Compound & System & Method & Remark & Result \\
\hline
amorphous InGaZnO4 & O atom (bonded to 2 In, 1 Ga and 1 Zn at 2.02 to 2.27 Å), defect-free, quenched sample 7 & r2SCAN with semicore states & such values missed their lab check; a learned potential made the glass & ¹⁷O C_Q 2.84 MHz \\
clean (111) surface of iridium & O atom (bonded to H and C) of intact adsorbed acetic acid, coverage 0.98 per nm² & r2SCAN ΔSCF on r2SCAN+rVV10 geometries & - & O 1s XPS peak position on a Fermi-referenced binding-energy scale calibrated with one measured line 533.11 eV \\
the transition state of the gas-phase addition MoOF4 + HCl → Mo(OH)ClF4 & singlet path & ωB97X-D3(BJ) & - & imaginary frequency ν‡ (absolute value) 1299 cm^-1; net Hirshfeld charge on the first reactant moiety 0.00 e \\
SiH3Cl adsorbed on bare NiSi(010), in the setting Pnma, whose b is the shortest axis & coverage 0.89 per nm², intact & r2SCAN+rVV10 & partly dissociated, with a bond stretched by over 18%; the thin slab distorts; the surface is metastable, as it has a lower form; at best metastable, as a reacted form is lower in r2SCAN+rVV10 & substrate deformation energy E_def,sub 0.32 eV; ΔE_def of the adsorbate 3.98 eV; interaction energy of the deformed adsorbate and surface -5.53 eV; adsorption energy contribution from nonlocal vdW correlation -0.35 eV; ΔE_ZPE on adsorption -0.04 eV; top harmonic vibrational wavenumber of the adsorbate 2199 cm^-1 \\
HfO₂ on InGaZnO₄ (both amorphous) & O atom (bonded to 1 Zn at 1.96 Å and 2 Hf at 1.98 to 2.36 Å; 2.1 Å into the amorphous HfO2 from the interface) in a stack & PBEsol ΔSCF on HSE06 geometries & atoms' shifts narrowly missed their lab check; one small model of the interface; the band offset between the layers probably has the wrong sign & O 1s chemical shift from the average binding energy in the bulk-like region of the amorphous InGaZnO₄ -0.92 eV; O 1s BE shift due to initial-state effects, relative to the average BE inside the a-InGaZnO₄ layer -0.94 eV; electronic relaxation contribution to the O 1s BE shift from the average over interior oxygen atoms of the amorphous InGaZnO₄ 0.02 eV \\
gaseous dicobalt octacarbonyl (Co2(CO)8) & O atom (bonded to C; O-C 1.16 Å; one of 2 alike), isolated molecule & PBEsol ΔSCF on r2SCAN+rVV10 geometries & - & EB(O 1s) (E_vac = 0, calibrated to one experimental line) 538.86 eV; ΔEB(O 1s) relative to O bound to 2 H in H₂O(g) -1.04 eV \\
bond cleavage in isolated Ge(NCO)₄⁻ giving Ge(NCO)₃⁻ + NCO & - & ωB97M-V//ωB97X-D3(BJ) & not checked against measurements & dissociation energy (T = 0 K) 1.74 eV \\
(0001)-oriented wurtzite Al₀.₆₇Sc₀.₃₃N between shorted (111)-oriented aluminum electrodes & 8 cation planes thick, ordered alloy with zigzag chains of the rarer cation, fcc Al strained to fit the film, abrupt single-domain model, with 1/3 H added for each outermost cation at its top interface, at the bottom electrode & PBEsol with a finer k-mesh on r2SCAN+rVV10 geometries & the same calculation in r2SCAN+rVV10 missed its lab check; an electrode reconstructed; includes any change in the interface's bonding & Φn(P away from electrode) − Φn(P toward electrode) -0.26 eV \\
Ta(N(CH3)2)4N adsorbed on N-terminated ε-TaN(10-11) & - & rev-vdW-DF2 & this method missed its lab check; some starts fell apart, so it may be short-lived & ΔEf [Ta(s), CH₄(g), NH₃(g), H₂(g) reference] 2.12 eV \\
free pair of neutral potassium and iron atoms & lowest electronic state found, spin-unrestricted & scalar-relativistic MP2 & unlike r2SCAN's & net number of unpaired spins at a separation of 1.6 Å 3 \\
an extra Sc atom in hydrogenated amorphous silicon carbonitride (SiCN:H) with 39% H & charge 0, mean over cells' lowest sites & r²SCAN & this method missed its lab check; the glass is a bond-switching model & shortest Sc–X distance (X = any atom) 2.01 Å \\
wurtzite GaN with Y on 33.3% of the cation sites & stress-free, one quasi-random Ga32Y16N48 cell, uniform polarization reversal through the layered hexagonal structure & PBEsol & - & spontaneous polarization Ps (half the switched charge along c) 106.0 μC/cm2 \\
antipolar orthorhombic (Pbca) ZrO₂ doped with 3.12 cat.% Sr, charge-compensated by oxygen vacancies on 1.56% of the O sites & clamped to the polar phase's (111) plane at -3% biaxial strain, in its own lowest orientation, one quasi-random Zr31SrO63 cell & PBEsol & not checked against measurements & shortest cell edge in the pseudocubic setting 4.986 Å; bpc (apc ≤ bpc ≤ cpc) 5.052 Å; longest edge of the pseudocubic cell 5.199 Å \\
clean (10-10)-oriented AlN surface & F atom (bonded to Al of the surface; F-surface Al 1.66 Å) of reacted NF3 (split into N (on N) and 3 × F (on Al)), coverage 1.08 per nm² & r2SCAN on r2SCAN+rVV10 geometries & other products may be lower & net Bader charge of the fluorine atom in the ground state -0.87 e; F Bader charge (core-hole state, incl. hole charge) -0.01 e; adsorbate Bader electron gain in the core-hole state (overstates charge transfer) 0.12 \\
Mo growth on Mo(110) by thermal ALD, half-cycle A: MoOCl₃, half-cycle B: H₂ & doses: 10 Pa for 2 s then 100 Pa for 10 s, with 5 s purges & a mean-field microkinetic model on optB88-vdW//rev-vdW-DF2 (worse than guessing on published processes) & this model missed its lab check; saturation is unsure, as dense layers rebuild the surface; no growth of Mo; that may be false, as this functional puts deposition too far uphill & net areal density of Mo atoms added per cycle at 200 °C 0.0058 atoms/nm²; net areal density of Mo atoms added per cycle at 300 °C 0.10 atoms/nm² \\
gaseous AsMe2F & - & PBE0-D3(BJ) & - & coordination bond length As-C, central atom to ligand 1.950 Å; coordination bond length As-F, central atom to ligand 1.765 Å; q_IAO of the central As 0.91 e; QTAIM atomic charge q(As) at the central atom 1.28 e \\